Calculated properties

Ru(0001)-(2×2)-O (0.25 ML, hcp sites), butanethiol adsorbed, A = 1.01 nm² per cell
functional: r2SCAN+rVV10
change in the cell's dipole moment on adsorption (positive if its positive end points outward): 0.56 e Å
Φ(with adsorbate) − Φ(without adsorbate): -1.00 eV
ZPE correction to the adsorption energy: 0.04 eV
entropy change on adsorption (harmonic approximation, 250 °C, 1 bar): -190 J/(mol K)

diamond cubic silicon, Zn_{Si}-Zn_{Si} pair, charge -2, atom: Zn with 3 Si at 2.33 Å and 1 Zn at 2.88 Å, part of the defect
functional: HSE06 ΔSCF on r2SCAN geometries
remark: such values missed their lab check, which had only other elements; one k-point can split like atoms by about 0.3 eV
Zn 2p core-level shift with respect to Zn_Si in the -2 charge state: 0.74 eV

layered hexagonal (held flat) Al0.67Sc0.33N with Mg on 6.25% of the cation sites and compensating vacancies on 2.08% of the N sites, stress-free, one quasi-random Al29Sc16Mg3N47 cell
functional: r2SCAN+rVV10
cell volume normalised by the number of cation sites: 22.13 Å^3
c/a: 1.239

zinc-blende cadmium sulphide in F-43m, As_{Cd}, under the most favourable growth conditions for the dopant, Δμ_As = 0 eV and Δμ_Cd = -1.28 eV relative to the elemental phases
functional: r2SCAN with HSE06 band edges
remark: an unsure finite-size correction; not checked against measurements
defect formation energy of the +3 charge state for E_F at the valence band edge: -0.51 eV

wurtzite AlN with Zn on 25% of the cation sites and Mo on 8.33% of the cation sites, stress-free, one quasi-random Al32Zn12Mo4N48 cell
functional: HSE
remark: this method missed its lab check
calculated band gap (counting any defect levels): 1.0 eV

indium(III) phosphide in F-43m, Sn_In at the (111) CTB, twinned by rotation, not reflection, net charge +1
functional: r2SCAN (VASP)
remark: not checked against measurements; uncertain by about 0.005 eV from the potential step across the fault
dopant segregation energy at the site closest to the fault plane, taken from the side of the polar fault with the lower dopant energy, negative values meaning segregation is favored: 0.016 eV
dopant segregation energy at the most favorable site near the fault, taken from the side of the polar fault with the lower dopant energy, negative values meaning segregation is favored: -0.001 eV

V atom occupying the Hf lattice site in an unsupported 1T-HfS2 monolayer
functional: dielectric-dependent range-separated hybrid r2SCAN
remark: such values missed their lab check
ε(0/2+) − E_v: 0.34 eV
E_c − ε(0/2+): 2.71 eV
absolute (+2/0) transition level (vacuum level = 0): -7.15 eV

bare wurtzite ZnO(10-10), ordered monolayer of the thiol C10H5F17S (R-SH → RS* + H*, R = 1H,1H,2H,2H-perfluorodecyl, H* on a surface anion), 1.99 molecules per nm², 1 per cell
functional: rev-vdW-DF2
remark: this kind of calculation missed its lab check; such tilts were far too large
θ_tilt of the chains (vs surface normal): 62 °

NH2/NH-terminated amorphous Si3N4 (4.3 NH2/nm², 4.3 NH/nm²), reaction [C5H7O2]* + Mo(cht)(CO)3 → [C5H7O2]Mo(cht)(CO)2* + CO (Mo(cht)(CO)3 = tricarbonyl(cycloheptatriene)molybdenum) at a full inhibitor layer of acetylacetone (enol) (bound by Hacac + NH2* → C5H7O2* + NH3; 3.4 per nm²), supercell area 1.16 nm², p_gas = 10 Pa
functional: transition-state theory on ωB97M-V//r2SCAN+rVV10
remark: not checked against measurements; an unconfirmed saddle; its edge-sharing tetrahedra may be unusually reactive; one patch of a glass that a learned potential made; the slab has a lower form; with estimated vibrations
Arrhenius activation energy of the reaction from the adsorbed state at 250 °C: 1.51 eV
log10(k/s⁻¹) from the adsorbed state at 250 °C: -1.3
lg(k_rev/s⁻¹), T = 250 °C: 6.6
log10 of the reaction probability per impingement at T = 250 °C: -13.7

gas-phase reaction BMe2(OH) → BMe(OH) + Me
functional: ωB97M(2)//PBE0-D3(BJ)
remark: not checked against measurements
bond dissociation enthalpy at 298 K: 436.6 kJ/mol

amorphous In-Zn oxide (In:Zn = 1:1), In atom (neighbours O at 2.06, 2.16, 2.27 and 2.36 Å; H at 1.83 and 2.04 Å; nearest metal Zn at 3.38 Å; 1.83 Å from the defect) at an O vacancy holding two H (charge 0; as two H on metals; the missing O was bonded to 4 In; nearest metals In at 2.1 Å, In at 2.1 Å, In at 2.3 Å, In at 2.5 Å and In at 3.5 Å)
functional: LAK ΔSCF on r2SCAN geometries
remark: not checked against measurements; a learned potential made the glass; includes a lasting rearrangement of the glass
In 3d core-level binding energy shift relative to the In average in the defect-free film: -0.03 eV

interstitial H near the interface of SiO2 on the polar faces of GaN, 0.1 Å into the amorphous SiO2 from interface 2, the N face, (000-1), of GaN against SiO2, bonded to 1 N at charge +1, bonded to 1 Si at charge -1
functional: HSE
remark: one site in one model; one charge is only metastable; this method missed its lab check
thermodynamic charge transition level ε(+1/-1) referenced to the GaN valence band maximum: 3.39 eV
depth of the (+1/-1) level below the GaN conduction band minimum: -0.18 eV
(+1/-1) charge transition level above the VBM of amorphous SiO2: 4.45 eV
E_CBM(a-SiO2) − ε(+1/-1): 3.02 eV

an adlayer of NO on Al-terminated γ-TiAl(110), 1.37 nm² cell
functional: RPBE//rev-vdW-DF2
remark: not checked against measurements; at best metastable in rev-vdW-DF2
integral adsorption energy per adsorbate at 4.4 nm⁻² (negative if bound): -2.55 eV
integral adsorption energy per adsorbate at 9.5 nm⁻² (negative if bound): -2.11 eV

carbon in Fd-3m, Sc_{C}, net charge +1 e
functional: r²SCAN
remark: rough, as its electronic state depends on the k-points
on-site spring constant k_min of scandium in the most compliant direction: 15.9 eV/Å²
on-site force constant of Sc along the intermediate principal axis: 30.8 eV/Å²
maximum principal value of the onsite force-constant tensor Φ_ii of the scandium atom: 59.6 eV/Å²

non-crystalline Ta2O5 with 4.7 surface OH groups per square nanometer, reaction C4H12NOSi* + H2O → C4H13NOSi + OH* at a full inhibitor layer of bis(dimethylamino)dimethylsilane (bound by SiMe2(NMe2)2 + H* → SiC4H12N* + C2H7N; 3.1 per nm²), supercell area 1.27 nm², p_gas = 10 Pa
functional: transition-state theory on rev-vdW-DF2//r2SCAN+rVV10
remark: r2SCAN+rVV10 missed its lab check on layers' densities and losses; a lower path may exist; one patch of a glass that a learned potential made; the loss may only thin the layer; the products lie above the transition state; the slab has a lower form
log10 of the net rate per site in s⁻¹ at 150 °C, for this reaction in the absence of competing ones: -3.5
log10 of the net rate per site in s⁻¹ at 250 °C, for this reaction in the absence of competing ones: -1.6
log10 of the net rate per site in s⁻¹ at 350 °C, for this reaction in the absence of competing ones: -0.6
log10 of the net rate per site in s⁻¹ at 450 °C, for this reaction in the absence of competing ones: 0.1

ruthenium aluminide in Pm-3m, cleavage along the (100) plane, cleavage between adjacent Ru and Al planes spaced 1.49 Å apart
functional: r²SCAN
remark: not checked against measurements; r2SCAN probably overstates the clean faces' magnetism
work of cleavage into two relaxed (1×1) surfaces: 5.63 J/m2
ideal work of separation W_sep to create two unrelaxed surfaces: 6.11 J/m2
theoretical cohesive strength for rigid-block separation: 37.0 GPa
separation δ at maximum traction: 0.67 Å
rigid decohesion energy per bond crossing the cleavage plane: 0.56 eV